DFT results

Task: estimate the r2SCAN result for the (001) surface of Hf2Ta4Rh5Ir2Sb7 (P1) (remark: may be polar).
Answer: surface energy 1.70 J/m²

Q: What does r2SCAN give for a (100)-oriented surface of PdAg3 (I4/mmm)?
A: The surface energy is 1.18 J/m².

Task: estimate the r2SCAN result for a (111)-oriented surface of Heusler ScCu2Al.
Answer: surface energy 1.68 J/m²

Q: What does r²SCAN+rVV10 give for a (120)-oriented surface of Li3In3SiTe4Se4 (Pc) (remark: may be polar)?
A: The surface energy is 0.46 J/m².

Q: What does r2SCAN give for the (001) surface of La15CuO24 (C2)?
A: The surface energy is 0.81 J/m².

Task: estimate the r2SCAN result for a (10-11)-oriented surface of Sr3SiO5 (P6_3mc) (remark: may be polar).
Answer: surface energy 1.05 J/m²

Task: estimate the r²SCAN+rVV10 result for a (011)-oriented surface of sinhalite (MgAlBO4).
Answer: surface energy 1.78 J/m²

Q: What does r2SCAN give for a (20-21)-oriented surface of MgRh2Ga (P6_3/mmc)?
A: The surface energy is 1.56 J/m².

Task: estimate the PBEsol result for a (100)-oriented surface of TaNb3N5 (Cm).
Answer: surface energy 1.88 J/m²

Q: What does r2SCAN give for a (-111)-oriented surface of Cu6Zn7Al4Se16 (P1)?
A: The surface energy is 0.47 J/m².

Q: What does r2SCAN give for the (331) surface of Mn2NiAl (F-43m)?
A: The surface energy is 1.88 J/m².

Q: What does r2SCAN give for a (10-10)-oriented surface of Zr3Ta2Ga3C (P6_3/mcm)?
A: The surface energy is 1.97 J/m².

Task: estimate the r2SCAN result for a (112)-oriented surface of Y2AlThN4H (I4/mcm).
Answer: surface energy 1.48 J/m²

Task: estimate the r²SCAN+rVV10 result for a (100)-oriented surface of Ga2Te3 (I-4).
Answer: surface energy 0.63 J/m²

Q: What does r²SCAN+rVV10 give for the (11-20) surface of Na3Al13Te20 (R3) (remark: may be polar)?
A: The surface energy is 0.43 J/m².

Q: What does r2SCAN give for a (113)-oriented surface of ZnSiN2 (P-4m2)?
A: The surface energy is 2.48 J/m².